Calculated properties

According to optPBE-vdW, Cu2HgSnS2Se2 [P1, #1] (remark: doubtful: it includes the strain energy of another functional's geometry) has an E − E(Fmm2 ordering) of 7.434 meV/atom. At the DFT-LDA level, Cu2ZnTiS2Se2 [Aem2, #39] (remark: doubtful: it includes the strain energy of another functional's geometry) shows an E − E(Fmm2 ordering) of 64.27 meV/atom. According to DFT-LDA, Cu2HgGeSe2Te2 [C2] (remark: doubtful: it includes the strain energy of another functional's geometry) has an E − E(Fmm2 ordering) of -1.223 meV/atom. At the WC level, Ag2CdSnS2Se2 [Aem2, #39] (remark: doubtful: it includes the strain energy of another functional's geometry) shows an E − E(Fmm2 ordering) of 70.50 meV/atom.